r2SCAN predicts that the (1 1 0) surface of tetragonal Ta2CrB2 (P4/mbm) (no spin) has a surface energy γ of 3.95 J/m^2. HSE06 predicts that monoclinic Ag2PdP2O7 (C2/c) has a calculated direct gap Eg^dir of 3.34 eV. r2SCAN gives tetragonal Zr2Ni3P4 (P-4m2) a V/N of 13.9 Å³/atom. r2SCAN gives hexagonal ScCo3B2 (P6/mmm) (no spin) a calculated density of 6.72 g cm⁻³, an E_coh of 5.55 eV/atom and a DOS(EF) of 0.513 per eV per atom. r²SCAN+DMFT at 600 K with a fixed double counting, paramagnetic gives hexagonal Nb2FeAl3 (P63/mmc) a charge gap of the paramagnetic DMFT solution of 0.0 eV. r2SCAN predicts that tetragonal ordered Mg0.25Cd0.25Zn0.5Se (I-4) has a shear modulus of 22 GPa and an elastic modulus (E) of 58 GPa. DD-r²SCANH with spin-orbit coupling predicts that CuAlSnSe4 (I-4) has an Eg^dir − Eg (DD-r2SCANH) of 0.00 eV. r2SCAN predicts that the (0 1 2) surface of monoclinic FeCo3B4 (Pm) has a surface energy γ of 2.22 J/m^2.